Task: estimate the DFT (r2SCAN) result for an O atom (bonded to 1 In and 2 Ga; 3.09 Å from the defect) at an O vacancy (charge +2; the missing O was bonded to 3 Ga; nearest metals Ga at 1.6 Å, Ga at 2.3 Å, Ga at 3.0 Å, Ga at 3.2 Å and Ga at 3.3 Å) in amorphous phase of In-Ga-Zn-O with 1:4:1 cation stoichiometry (remark: not checked against measurements; a learned potential made the glass; includes a lasting rearrangement of the glass; without the cell's charged background, about 0.2 eV higher per unit of positive charge; with the core hole its sign may differ).
Answer: O 1s BE shift (initial state only) vs. mean O BE of the defect-free film -0.50 eV and initial-state O 1s core-level binding energy shift relative to the same atom in the defect-free structure 0.12 eV

Task: estimate the DFT (r2SCAN) result for an O atom (bonded to 2 Ga and 1 Zn; 2.87 Å from the defect) at an O vacancy holding one H (charge -1; as H on metal; the missing O was bonded to 3 Ga; nearest metals Ga at 1.5 Å, Ga at 2.0 Å, Zn at 2.7 Å, Ga at 2.8 Å and Zn at 3.4 Å) in amorphous Ga-Zn oxide (Ga:Zn = 2:1) (remark: not checked against measurements; a learned potential made the glass; metals trap two of the electrons; without the cell's charged background, about 0.2 eV higher per unit of positive charge; with the core hole its sign may differ).
Answer: O 1s BE shift (initial state only) vs. mean O BE of the defect-free film -0.33 eV and initial-state O 1s core-level binding energy shift relative to the same atom in the defect-free structure -0.12 eV

Task: estimate the DFT (r2SCAN) result for an O atom (bonded to 3 Ga; 3.36 Å from the defect) at an O vacancy (charge +2; the missing O was bonded to 3 Ga; nearest metals Ga at 1.8 Å, Ga at 2.4 Å, Ga at 2.6 Å, Ga at 2.9 Å and Ga at 3.3 Å) in gallium zinc oxide (amorphous, 5 Ga per 1 Zn) (remark: not checked against measurements; a learned potential made the glass; includes a lasting rearrangement of the glass; without the cell's charged background, about 0.2 eV higher per unit of positive charge; with the core hole its sign may differ).
Answer: O 1s BE shift (initial state only) vs. mean O BE of the defect-free film 0.18 eV and initial-state O 1s core-level binding energy shift relative to the same atom in the defect-free structure -0.06 eV

Q: What does DFT (r2SCAN) give for an O atom (neighbours In at 2.07 Å (which has 5 O), In at 2.10 Å (6 O), In at 2.10 Å (5 O)) in amorphous phase of In-Ga-Zn-O with 3:1:1 cation stoichiometry (sample 5, generated by quenching, no defect introduced) (remark: not checked against measurements; a learned potential made the glass)?
A: The O 1s BE shift (initial state only) vs. mean O BE of the defect-free film is -0.55 eV.

Task: estimate the DFT (r2SCAN) result for an O atom (bonded to 2 In and 1 Ga; 3.18 Å from the defect) at an O vacancy (charge 0; the missing O was bonded to 2 In, 1 Ga and 1 Zn; nearest metals In at 1.4 Å, Ga at 1.7 Å, In at 2.5 Å, Zn at 2.6 Å and In at 3.5 Å) in amorphous phase of In-Ga-Zn-O with 10:1:1 cation stoichiometry (remark: not checked against measurements; a learned potential made the glass; with the core hole its sign may differ).
Answer: O 1s BE shift (initial state only) vs. mean O BE of the defect-free film -0.27 eV and initial-state O 1s core-level binding energy shift relative to the same atom in the defect-free structure -0.10 eV

Task: estimate the DFT (r2SCAN) result for an O atom (bonded to 4 In; 2.50 Å from the defect) at interstitial H (charge -1; as H on metal; nearest metals In at 1.8 Å, In at 2.0 Å, In at 3.1 Å, In at 3.2 Å and In at 3.2 Å) in In₂O₃ in the amorphous phase (remark: not checked against measurements; a learned potential made the glass; usually not the lowest form at this charge; without the cell's charged background, about 0.2 eV higher per unit of positive charge; with the core hole its sign may differ).
Answer: O 1s BE shift (initial state only) vs. mean O BE of the defect-free film 0.24 eV and initial-state O 1s core-level binding energy shift relative to the same atom in the defect-free structure -0.18 eV

Q: What does DFT (r2SCAN) give for an O atom (bonded to 1 In and 2 Ga; 2.87 Å from the defect) at an O vacancy holding two H (charge 0; as two H on metals; the missing O was bonded to 1 In and 2 Ga; nearest metals Ga at 1.9 Å, Ga at 2.0 Å, In at 2.5 Å, In at 3.1 Å and In at 3.3 Å) in indium gallium oxide (amorphous, 2 In per 1 Ga) (remark: not checked against measurements; a learned potential made the glass; with the core hole its sign may differ)?
A: The O 1s BE shift (initial state only) vs. mean O BE of the defect-free film is -0.01 eV and the initial-state O 1s core-level binding energy shift relative to the same atom in the defect-free structure is 0.26 eV.

Q: What does DFT (r2SCAN) give for an O atom (neighbours Ga at 1.83 Å (which has 4 O), Ga at 1.87 Å (4 O), Ga at 1.91 Å (5 O); 3.2 Å from the defect) at an O vacancy (charge +2; the missing O was bonded to 3 Ga; nearest metals Ga at 1.8 Å, Ga at 2.1 Å, Ga at 2.4 Å, Ga at 2.8 Å and Ga at 3.3 Å) in Ga₂O₃ in the amorphous phase (remark: not checked against measurements; a learned potential made the glass; the structure isn't a minimum in HSE06; includes a lasting rearrangement of the glass; without the cell's charged background, about 0.2 eV higher per unit of positive charge; with the core hole its sign may differ)?
A: The O 1s BE shift (initial state only) vs. mean O BE of the defect-free film is 0.53 eV and the initial-state O 1s core-level binding energy shift relative to the same atom in the defect-free structure is 0.98 eV.

Q: What does DFT (r2SCAN) give for an O atom (bonded to 1 Ga and 2 Zn; to 1 Ga and 3 Zn without the defect; 3.89 Å from the defect) at interstitial H (charge +1; as a hydroxyl; nearest metals Zn at 2.4 Å, Zn at 2.4 Å, Zn at 2.4 Å, Zn at 2.7 Å and Ga at 2.7 Å) in gallium zinc oxide (amorphous, 1 Ga per 1 Zn) (remark: not checked against measurements; a learned potential made the glass; without the cell's charged background, about 0.2 eV higher per unit of positive charge; with the core hole its sign may differ)?
A: The O 1s BE shift (initial state only) vs. mean O BE of the defect-free film is -0.11 eV and the initial-state O 1s core-level binding energy shift relative to the same atom in the defect-free structure is -0.06 eV.

Task: estimate the DFT (r2SCAN) result for an O atom (bonded to 1 In, 1 Ga and 2 Zn; 3.72 Å from the defect) at interstitial H (charge -1; as a hydroxyl; nearest metals Zn at 2.6 Å, Zn at 2.7 Å, Ga at 2.7 Å, In at 2.8 Å and Ga at 2.9 Å) in amorphous phase of In-Ga-Zn-O with 1:3:2 cation stoichiometry (remark: not checked against measurements; a learned potential made the glass; metals trap two of the electrons, and in HSE06 such forms are almost never as stable as charge +1; without the cell's charged background, about 0.2 eV higher per unit of positive charge; with the core hole its sign may differ).
Answer: O 1s BE shift (initial state only) vs. mean O BE of the defect-free film 0.16 eV and initial-state O 1s core-level binding energy shift relative to the same atom in the defect-free structure 0.03 eV

Q: What does DFT (r2SCAN) give for an O atom (bonded to 3 In; 2.77 Å from the defect) at an O vacancy (charge +2; the missing O was bonded to 2 In, 1 Ga and 1 Zn; nearest metals In at 2.5 Å, Zn at 2.5 Å, In at 2.6 Å, Ga at 3.1 Å and Ga at 3.1 Å) in amorphous phase of In-Ga-Zn-O with 3:2:1 cation stoichiometry (remark: not checked against measurements; a learned potential made the glass; without the cell's charged background, about 0.2 eV higher per unit of positive charge; with the core hole its sign may differ)?
A: The O 1s BE shift (initial state only) vs. mean O BE of the defect-free film is -0.21 eV and the initial-state O 1s core-level binding energy shift relative to the same atom in the defect-free structure is 0.23 eV.

Task: estimate the DFT (r2SCAN) result for an O atom (of a hydroxyl; neighbours Ga at 1.91 Å (which has 4 O), Ga at 1.93 Å (4 O); H at 0.980 Å; 0.98 Å from the defect) at interstitial H (charge -1; as a hydroxyl; nearest metals Ga at 2.4 Å, Ga at 2.4 Å, Zn at 2.6 Å, Ga at 3.2 Å and Ga at 3.3 Å) in amorphous InGaZnO4 (cooled at 3 K/ps) (remark: not checked against measurements; a learned potential made the glass; it may ionize in a larger cell; metals trap two of the electrons, and in HSE06 such forms are almost never as stable as charge +1; without the cell's charged background, about 0.2 eV higher per unit of positive charge; with the core hole its sign may differ).
Answer: O 1s BE shift (initial state only) vs. mean O BE of the defect-free film 1.35 eV and initial-state O 1s core-level binding energy shift relative to the same atom in the defect-free structure 0.88 eV

Task: estimate the DFT (r2SCAN) result for an O atom (bonded to 2 In and 2 Zn; 3.48 Å from the defect) at an O vacancy holding one H (charge -1; as H on metal; the missing O was bonded to 2 In and 2 Zn; nearest metals Zn at 1.8 Å, In at 1.9 Å, In at 1.9 Å, Zn at 2.5 Å and Zn at 3.1 Å) in amorphous phase of In-Ga-Zn-O with 5:1:6 cation stoichiometry (remark: not checked against measurements; a learned potential made the glass; the structure isn't a minimum in HSE06; metals trap two of the electrons, and in HSE06 such forms are almost never as stable as charge +1; without the cell's charged background, about 0.2 eV higher per unit of positive charge; with the core hole its sign may differ).
Answer: O 1s BE shift (initial state only) vs. mean O BE of the defect-free film -0.38 eV and initial-state O 1s core-level binding energy shift relative to the same atom in the defect-free structure -0.12 eV

Task: estimate the DFT (r2SCAN) result for an O atom (bonded to 2 In and 2 Zn; 3.07 Å from the defect) at an O vacancy (charge +2; the missing O was bonded to 3 In and 1 Zn; nearest metals Zn at 2.0 Å, In at 2.2 Å, In at 2.6 Å, Zn at 2.8 Å and In at 3.2 Å) in amorphous phase of In-Ga-Zn-O with 2:1:2 cation stoichiometry (remark: not checked against measurements; a learned potential made the glass; without the cell's charged background, about 0.2 eV higher per unit of positive charge; with the core hole its sign may differ).
Answer: O 1s BE shift (initial state only) vs. mean O BE of the defect-free film 0.05 eV and initial-state O 1s core-level binding energy shift relative to the same atom in the defect-free structure -0.03 eV

Q: What does DFT (r2SCAN) give for an O atom (bonded to 2 In, 1 Ga and 1 Zn; 3.72 Å from the defect) at interstitial H (charge -1; as a hydroxyl; nearest metals In at 2.5 Å, In at 2.5 Å, Zn at 2.9 Å, In at 2.9 Å and Zn at 3.0 Å) in amorphous phase of In-Ga-Zn-O with 2:1:3 cation stoichiometry (remark: not checked against measurements; a learned potential made the glass; metals trap two of the electrons, and in HSE06 such forms are almost never as stable as charge +1; includes a lasting rearrangement of the glass; without the cell's charged background, about 0.2 eV higher per unit of positive charge; with the core hole its sign may differ)?
A: The O 1s BE shift (initial state only) vs. mean O BE of the defect-free film is 0.30 eV and the initial-state O 1s core-level binding energy shift relative to the same atom in the defect-free structure is -0.09 eV.

Task: estimate the DFT (r2SCAN) result for an O atom (neighbours Ga at 1.84 Å (which has 4 O), Ga at 1.90 Å (4 O), In at 2.14 Å (5 O); 2.1 Å from the defect) at an O vacancy (charge +2; the missing O was bonded to 1 In, 2 Ga and 1 Zn; nearest metals In at 1.9 Å, Ga at 2.2 Å, Zn at 2.2 Å, Ga at 2.3 Å and Zn at 2.9 Å) in amorphous phase of In-Ga-Zn-O with 2:1:1 cation stoichiometry (remark: not checked against measurements; a learned potential made the glass; without the cell's charged background, about 0.2 eV higher per unit of positive charge; with the core hole its sign may differ).
Answer: O 1s BE shift (initial state only) vs. mean O BE of the defect-free film 0.53 eV and initial-state O 1s core-level binding energy shift relative to the same atom in the defect-free structure 0.71 eV